With r²SCAN, we obtain for Mn4Co5Ga (space group No. 166) a rigidity modulus of 96 GPa and a Young's modulus of 245 GPa. Calculations on MgHgSn2P4 (space group I-4) with r²SCAN yield a rigidity modulus of 31 GPa and a Young's modulus of 79 GPa. With r²SCAN, we obtain for CrFeSb4 (space group No. 10) a rigidity modulus of 48 GPa and a Young's modulus of 114 GPa. With r2SCAN+rVV10, we obtain for CuIn3Al8Sb12 (space group No. 1) a rigidity modulus of 18 GPa and a Young's modulus of 48 GPa. With r2SCAN+rVV10, we obtain for Pt4Cu3 (space group No. 166) a rigidity modulus of 84 GPa and a Young's modulus of 225 GPa. Calculations on Ni2N (space group No. 123) with r²SCAN yield a rigidity modulus of 85 GPa and a Young's modulus of 229 GPa. Calculations on La3CoGe3 (space group No. 44) with r²SCAN yield a rigidity modulus of 32 GPa and a Young's modulus of 82 GPa. Calculations on Cd5SeS4 (space group R3m) with r²SCAN yield a rigidity modulus of 17 GPa and a Young's modulus of 46 GPa. With r²SCAN, we obtain for LiNd2RuO6 (space group No. 14) a rigidity modulus of 62 GPa and a Young's modulus of 160 GPa. With r²SCAN, we obtain for MoB (space group I41/amd) a rigidity modulus of 217 GPa and a Young's modulus of 533 GPa. In experiments on it, the Young's modulus is 345 GPa (α, 298 K). Calculations on Y3GaO6 (space group No. 206) with r²SCAN yield a rigidity modulus of 55 GPa and a Young's modulus of 146 GPa. Calculations on LuZr2N3 (space group No. 12) with r²SCAN yield a rigidity modulus of 169 GPa and a Young's modulus of 410 GPa. With r²SCAN, we obtain for BaGaAlO4 (space group No. 5) a rigidity modulus of 39 GPa and a Young's modulus of 100 GPa. With r²SCAN, we obtain for Lu5Pb3 (space group No. 193) a rigidity modulus of 46 GPa and a Young's modulus of 113 GPa. Calculations on CoZr2O5 (space group No. 63) with r2SCAN+U yield a rigidity modulus of 55 GPa and a Young's modulus of 149 GPa. With r²SCAN, we obtain for CoAlSi (space group P21/m) a rigidity modulus of 88 GPa and a Young's modulus of 222 GPa. With r²SCAN, we obtain for orthorhombic LaFeO3 (space group Pnma) a rigidity modulus of 81 GPa and a Young's modulus of 211 GPa. When it is measured, the Young's modulus is 213 GPa (ceramic). Calculations on K2Cu2Te5 (space group No. 63) with r2SCAN+rVV10 yield a rigidity modulus of 17 GPa and a Young's modulus of 42 GPa. With GGA-PBEsol, we obtain for AuCu3-type YIn3 (space group No. 221) a rigidity modulus of 30 GPa and a Young's modulus of 77 GPa. Calculations on La11V4O26 (space group No. 1) with r2SCAN+U yield a rigidity modulus of 41 GPa and a Young's modulus of 108 GPa. Calculations on Nb4AlC2 (space group P63/mmc) with GGA-PBEsol yield a rigidity modulus of 111 GPa and a Young's modulus of 282 GPa. With r2SCAN+rVV10, we obtain for Rb12O3Br5 (space group P-62m) a rigidity modulus of 6 GPa and a Young's modulus of 17 GPa. Calculations on NaNd3MnTi3O12 (space group No. 1) with r2SCAN+U yield a rigidity modulus of 77 GPa and a Young's modulus of 198 GPa. Calculations on Na3GdI3Br3 (space group Cm) with r2SCAN+rVV10 yield a rigidity modulus of 9 GPa and a Young's modulus of 22 GPa.